Calculated properties

Crystal & Symmetry & Theory & Reflectance (λ = 450 nm) [%] & Reflectance (λ = 550 nm) [%] & Reflectance (λ = 633 nm) [%] & Reflectance (λ = 650 nm) [%] \\
\hline
Ca$_2$ZnGa & Fm$\bar{3}$m & DFT-r2SCAN & 61 & 52 & 59 & 59 \\
Sc$_2$NiIr$_3$ & R$\bar{3}$m & DFT-r2SCAN & 65 & 66 & 66 & 66 \\
Sc$_4$AuCBi & Cmcm & DFT-r2SCAN & 41 & 45 & 41 & 40 \\
ScRhIn4Ga & P4/mmm & DFT-r2SCAN & 58 & 56 & 62 & 63 \\
ScRh$_2$Si & Cmcm & DFT-r2SCAN & 41 & 47 & 50 & 49 \\
La2NiSn3 & Cm & DFT-r2SCAN & 48 & 52 & 55 & 55 \\
Sc$_2$FeIr$_5$B$_2$ & P4/mbm & DFT-r2SCAN & 52 & 54 & 53 & 53 \\
Y$_3$MgCu$_2$AgIn$_2$ & Amm2 & DFT-r2SCAN & 49 & 54 & 57 & 56 \\